First-principles data

formula; space group; case; functional; remark; result
MgCdZn₂O₄; Pm, no. 6; Cu_Zn (site 1 of 2), Cu doping level: 25%; BLYP; -; "net spin magnetic moment per cell 1 μ_B; largest single-site spin moment (m_max) 0.562 μ_B"
GaAl₅P₆; Pm, no. 6; Se_P (site 6 of 6), substitution level 1/12; PBEsol; doubtful; "net spin magnetic moment per cell 0.337 μ_B; largest single-site spin moment (m_max) 0.007 μ_B"
AlBNP; P-6m2; Si substituting for Al, 1 in 9; PBE+D3(BJ); doubtful: the moment doesn't fit the electron count, so bands are partly filled on this k-mesh; "net spin magnetic moment per cell 0.544 μ_B; largest single-site spin moment (m_max) 0.021 μ_B"
CsK3Br4; Im-3m; Se substituting for Br, 6.25% Se; PBE; -; "net spin magnetic moment per cell 1 μ_B; largest single-site spin moment (m_max) 0.344 μ_B"
chalcopyrite silver gallium sulfide; I4̄2d, no. 122; As_S, substitution level 1/16; r2SCAN; -; "net spin magnetic moment per cell 1 μ_B; largest single-site spin moment (m_max) 0.228 μ_B"
MgCdSSe; P3m1, no. 156; neutral v_Mg, 36-site supercell; r2SCAN+D3(BJ); -; "net spin magnetic moment per cell 2 μ_B; largest single-site spin moment (m_max) 0.253 μ_B"
Cs₂CuF₆; Fm3̄m, no. 225; Rb_Cs, Rb doping level: 25%; PBE+U; -; "net spin magnetic moment per cell 2.107 μ_B; largest single-site spin moment (m_max) 0.797 μ_B"
Cd₂Zn₃S₄Se; Cm, no. 8; neutral v_Cd (site 2 of 2), 30-site supercell; PBE; doubtful: the moment doesn't fit the electron count, so bands are partly filled on this k-mesh; "net spin magnetic moment per cell 1.131 μ_B; largest single-site spin moment (m_max) 0.154 μ_B"
MgCuO₃; R3̄, no. 148; neutral v_Mg, 40-site supercell; rev-vdW-DF2+U; -; "net spin magnetic moment per cell 6 μ_B; largest single-site spin moment (m_max) 0.743 μ_B"
HfGeO4; Cmmm; neutral Hf vacancy, 24-atom cell; PBE; doubtful: the moment doesn't fit the electron count, so bands are partly filled on this k-mesh; "net spin magnetic moment per cell 3.626 μ_B; largest single-site spin moment (m_max) 0.681 μ_B"
Li₂TaNbO₆; R3, no. 146; Mg_Li (site 1 of 2), substitution level 1/8; PBE+U; doubtful; "net spin magnetic moment per cell 0.008 μ_B; largest single-site spin moment (m_max) 0.002 μ_B"
RbAu (rubidium auride); Pm3̄m, no. 221; Zn_Au, substitution level 1/16; r2SCAN+D4; doubtful; "net spin magnetic moment per cell 0.250 μ_B; largest single-site spin moment (m_max) 0.040 μ_B"
SnP2O7; P-1; As substituting for O (site 5 of 7), 1 in 28; PBE; -; "net spin magnetic moment per cell 1 μ_B; largest single-site spin moment (m_max) 0.320 μ_B"
CsCrS₂; R3̄m, no. 166; Sb_S, substitution level 1/14; r2SCAN+rVV10; -; "net spin magnetic moment per cell 20 μ_B; largest single-site spin moment (m_max) 2.895 μ_B"
Ga2AlAs2Sb; P3m1; Fe substituting for Ga (next to 1 As and 3 Sb), 1 in 8; vdW-DF-cx+U; doubtful: the moment doesn't fit the electron count, so bands are partly filled on this k-mesh; "net spin magnetic moment per cell 3.22 μ_B; largest single-site spin moment (m_max) 3.114 μ_B"
demicheleite-(Cl) (bismuth sulfochloride); -; P_S, substitution level 1/8; r2SCAN+D3(BJ); -; "net spin magnetic moment per cell 0.960 μ_B; largest single-site spin moment (m_max) 0.175 μ_B"
Al₂BAs₃; P3m1, no. 156; Ge_B (site 2 of 2), substitution level 1/6; r2SCANh; doubtful; net spin magnetic moment per cell 1 μ_B
Mg2SiO4; P-3m1; F substituting for O (site 1 of 2), 1 in 24; r2SCAN; -; "net spin magnetic moment per cell 1 μ_B; largest single-site spin moment (m_max) 0.122 μ_B"
CsTlSnF6; P3m1; neutral F vacancy (1-fold site), 27-atom cell; PBE; -; net spin magnetic moment per cell 1 μ_B
Y2TeO6; R-3; neutral H interstitial, 36-atom cell; PBE; -; "net spin magnetic moment per cell 1 μ_B; largest single-site spin moment (m_max) 0.218 μ_B"
Ga6P5As; P3m1; neutral P vacancy (site 2 of 5), 36-atom cell; PBE; doubtful; "net spin magnetic moment per cell 0.250 μ_B; largest single-site spin moment (m_max) 0.029 μ_B"
In₂Ga₆Se₅S₃; P3m1, no. 156; neutral In_S (site 2 of 3), 48-site supercell; PBEsol+D3; -; "net spin magnetic moment per cell 0.979 μ_B; largest single-site spin moment (m_max) 0.251 μ_B"
HfZr₃O₈; Pmm2, no. 25; Nb_Zr (site 2 of 2), substitution level 1/6; PBE; -; "net spin magnetic moment per cell 1 μ_B; largest single-site spin moment (m_max) 0.738 μ_B"
alpha-quartz GeO2; P3121; B substituting for Ge, 1 in 9; PBEsol; -; "net spin magnetic moment per cell 1 μ_B; largest single-site spin moment (m_max) 0.197 μ_B"
α-silicon nitride; P31c, no. 159; Ga_Si (site 2 of 2), substitution level 1/12; PBEsol; doubtful; "net spin magnetic moment per cell 0.499 μ_B; largest single-site spin moment (m_max) 0.117 μ_B"
cubic yttrium oxide; Ia3̄, no. 206; neutral Hᵢ, 40-site supercell; WC; -; "net spin magnetic moment per cell 1 μ_B; largest single-site spin moment (m_max) 0.190 μ_B"
Ge₃Si₃N₈; Pm, no. 6; B_Si (site 1 of 3), substitution level 1/6; PBEsol; doubtful; "net spin magnetic moment per cell 0.111 μ_B; largest single-site spin moment (m_max) 0.113 μ_B"
CaY₂Te₂Se₂; P2/m, no. 10; Bi_Se, substitution level 1/8; r2SCAN; -; "net spin magnetic moment per cell 1 μ_B; largest single-site spin moment (m_max) 0.322 μ_B"
NiPS₃ (nickel phosphorus trisulfide); C2/m, no. 12; neutral S_Ni, 30-site supercell; rev-vdW-DF2; -; "net spin magnetic moment per cell 1.998 μ_B; largest single-site spin moment (m_max) 1.068 μ_B"
Mg₂SnGeO₆; R3, no. 146; Sb_Sn, substitution level 1/4; PBEsol; -; "net spin magnetic moment per cell 0.926 μ_B; largest single-site spin moment (m_max) 0.227 μ_B"
Cd₂ZnS₂Se; P3m1, no. 156; As_S (next to 3 Cd and 1 Zn), As doping level: 25%; PBE+U; doubtful; "net spin magnetic moment per cell 0.176 μ_B; largest single-site spin moment (m_max) 0.067 μ_B"
TiSi5C6; P3m1; neutral C vacancy (site 1 of 6), 48-atom cell; PBEsol; doubtful: the moment doesn't fit the electron count, so bands are partly filled on this k-mesh; "net spin magnetic moment per cell 0.654 μ_B; largest single-site spin moment (m_max) 0.165 μ_B"